DFT results

r²SCAN+rVV10 run on CuP10 (P-1) finished: energy of formation = -0.07 eV per atom